First-principles data

compound	space group	case	theory	result
Hf3Mn4Al	R-3m	-	LAK	density of states within about 0.2 eV of the Fermi level 0.921 states/eV per atom; spin polarisation near the Fermi level -54.53 %; largest spin moment on one atom 3.459 μB
V2Se	P4/nmm	uniaxially strained by +2.4% along [001], zero transverse strain	HSE06+D3(BJ)	density of states within about 0.2 eV of the Fermi level 0.471 states/eV per atom
Nb3Al	P4/mmm	[110]–[001] shear strain: +4.5%	AM05	density of states within about 0.2 eV of the Fermi level 0.671 states/eV per atom
AgInSn	C2/m	+1% [001] uniaxial strain	r²SCAN	density of states within about 0.2 eV of the Fermi level 0.437 states/eV per atom